DFT results

1. zircon-type ZrSiO4, P substituting for Si neighboring N substituting for O, defect charge +1, Cs point symmetry: r²SCAN mean separation of the defect's phosphorus atom from 3 neighbouring oxygen atoms 1.536 angstrom, bond length r(N–P) in the defect centre 1.626 angstrom, net spin magnetic moment 1 μB